First-principles data

| crystal | symmetry | system | functional | remark | E_surf [J m-2] |
|---|---|---|---|---|---|
| AgBiSTe | P4/nmm | (100) surface, 4.7 Å film | PET-MAD-S 1.6 (machine-learned potential) | - | 0.16 |
| NiPS | Pca21 | (110) surface, 7.7 Å film | PBEsol | - | 1.03 |
| Ni3Cu2Ga | Cmmm | (100) surface, 3.7 Å film | HSE06 | doubtful: it includes the strain energy of another functional's geometry | 1.77 |
| LaHfSbO6 | P312 | (11-20) surface, 10.8 Å film | PBEsol | - | 1.27 |
| Mn3B2 | P4/mbm | (101) surface plane, 5.1 Å slab | r2SCAN | doubtful: it includes the strain energy of another functional's geometry | 3.07 |
| Pd8Al2Sb | C2/m | (100) surface plane, 19.8 Å slab | BEEF-vdW | doubtful: it includes the strain energy of another functional's geometry | 1.52 |
| Mg4CdTe5 | R3m | (11-20) surface, 4.6 Å film | PBEsol | - | 0.30 |
| BeHg3S4 | I-42m | (100) surface plane, 5.6 Å slab | r²SCAN+D3(BJ) | - | 0.78 |
| YAl | Cmcm | (001) surface plane, 11.0 Å slab | PBEsol | - | 1.25 |
| AgS2 | Pa-3 | (001) surface plane, 12.2 Å slab | PET-OMAD-S (machine-learned potential) | - | 0.22 |
| Hf4InC2As | P-6m2 | (11-20) surface plane, 5.0 Å slab | LDA | doubtful: it includes the strain energy of another functional's geometry | 2.52 |
| rock-salt gallium monotelluride | Fm-3m | (110) surface plane, 6.1 Å slab | r2SCAN | - | 0.45 |
| Ca5Zn4Ga | P4/mmm | (101) surface plane, 7.1 Å slab | PBEsol | - | 0.94 |
| HfZr5Ru4 | P4/mmm | (110) surface plane, 6.9 Å slab | optB88-vdW | doubtful: it includes the strain energy of another functional's geometry | 2.11 |
| YHfSb | P4/nmm | (001) surface plane, 8.1 Å slab | LDA | - | 1.13 |
| Mg6La2Ge3 | P-62m | (10-10) surface plane, 14.2 Å slab | r²SCAN+SOC | doubtful: it includes the strain energy of another functional's geometry | 1.01 |
| GaAl2C | P63/mmc | (10-10) surface plane, 10.6 Å slab | GAM | doubtful: it includes the strain energy of another functional's geometry | 1.87 |
| VMo4 | C2/m | (001) surface, 5.3 Å film | PET-MAD-S 1.6 (machine-learned potential) | - | 3.31 |
| Ta5W4Zn | P4/mmm | (101) surface plane, 12.7 Å slab | HISS | doubtful: it includes the strain energy of another functional's geometry | 3.59 |
| V2Ru2Ga | Cmcm | (110) surface, 11.9 Å film | PBEsol | - | 2.99 |
| YbHgSn | P63mc | (11-20) surface, 4.8 Å film | HSE06 | doubtful: it includes the strain energy of another functional's geometry | 0.83 |
| Pd8InGa2 | Immm | (001) surface, 6.1 Å film | PET-OMAD-S (machine-learned potential) | - | 1.61 |
| PtPd3Te8 | P-3m1 | (10-10) surface, 3.5 Å film | PET-OMat-S (machine-learned potential) | - | 0.19 |
| RhSn4 | P4/nbm | (100) surface plane, 12.6 Å slab | HSE12 | doubtful: it includes the strain energy of another functional's geometry | 1.00 |
| BeZnTe2 | P3m1 | (11-20) surface, 4.1 Å film | HSE12s | doubtful: it includes the strain energy of another functional's geometry | 0.22 |
| cobalt phosphoselenide | P213 | (001) surface plane, 8.3 Å slab | r²SCAN+rVV10 | - | 1.40 |
| CmCl3 | P63/m | (10-10) surface plane, 19.1 Å slab | PBEsol | - | 0.13 |
| La2Y3 | R-3m | (10-11) surface plane, 9.3 Å slab | BEEF-vdW | - | 1.06 |
| TaNb11 | Immm | (001) surface plane, 4.9 Å slab | r2SCAN | - | 2.34 |
| Cu2HgIn2S5 | Cm | (010) surface plane, 7.9 Å slab | PBEsol | - | 0.45 |
| Ga2S2Te | Cc | (010) surface plane, 13.9 Å slab | PET-OMAD-S+D3(BJ) (machine-learned potential) | - | 0.78 |
| SrCa5Zn6 | Cmmm | (100) surface plane, 7.8 Å slab | BEEF-vdW | doubtful: it includes the strain energy of another functional's geometry | 0.68 |